First-principles data

BaPdH4 [Cmcm] | r²SCAN | mean atoms-in-molecules (AIM) basin volume for Ba 24.8 Å3 | mean atoms-in-molecules (AIM) basin volume for Pd 19.1 Å3 | mean atoms-in-molecules (AIM) basin volume for H 7.5 Å3
Ta2NbSe2S4 [P3m1] | r2SCAN+rVV10 | mean atoms-in-molecules (AIM) basin volume for Ta 12.8 Å3 | mean atoms-in-molecules (AIM) basin volume for Nb 13.5 Å3 | mean atoms-in-molecules (AIM) basin volume for Se 27.0 Å3 | mean atoms-in-molecules (AIM) basin volume for S 24.4 Å3